Calculated properties

Nb2SiTe4 (#14)
functional: r2SCAN+rVV10
cell volume per atom: 26.1 Å³ per atom

Cs3Li2MgPSeS (#11)
functional: rev-vdW-DF2
cell volume per atom: 27.6 Å³ per atom